{"formula": "CoGe₂", "sg": "I4/mcm, no. 140", "xc": "r²SCAN", "volume [Å³ per atom]": 13.7}